First-principles data

S adatom on bare GaN(10-10) / r2SCAN+rVV10 / shortest adatom–Ga bond length at the saddle point of the hop with the lowest activation energy: 2.24 Å / transition-state height above the clean surface's topmost atom, for the lowest-barrier hop: 2.04 Å / QTAIM (Bader) charge at the saddle point of the lowest-barrier hop: -0.51 e / size of the adatom's Hirshfeld spin moment at the activated state of the easiest hop: 0.87 μ_B